Calculated properties

Neutral Mg(Cu) in orthorhombic Al2CuMg in #63 (32-atom supercell, referenced to the pure elements) was studied in r²SCAN, where its ΔE_f equals 2.0 eV.

Within optB88-vdW, neutral Va(Se) (site 1 of 4) in trigonal ordered W0.75Mo0.25SeTe in #156 (36-atom supercell, referenced to the pure elements) (remark: doubtful: it includes the strain energy of another functional's geometry) is found to have a ΔE_f of 3.2 eV.